First-principles data

## Sc$_2$Mg$_3$Ag$_2$ [C2/m]
r2SCAN results
number of 3d electrons per scandium atom in filled states: 1.9
occupied Sc 3d band center relative to the Fermi level: -1.35 eV
number of 4d electrons per silver atom in filled states: 9.8
occupied Ag 4d band center relative to the Fermi level: -5.58 eV

## HfV$_2$Ga$_4$ [I4/mmm]
r2SCAN results
number of 5d electrons per hafnium atom in filled states: 3.1
occupied Hf 5d band center relative to the Fermi level: -2.43 eV
number of 3d electrons per vanadium atom in filled states: 4.0
occupied V 3d band center relative to the Fermi level: -1.90 eV
number of 4s electrons per gallium atom in filled states: 1.0
occupied Ga 4s band center relative to the Fermi level: -7.51 eV